Calculated properties

According to PBE+D3(BJ), a free-standing 2D crystal of Sb2SSeTe [No. 160] (3 layers) (remark: doubtful) has a vacuum work function of 4.1 eV.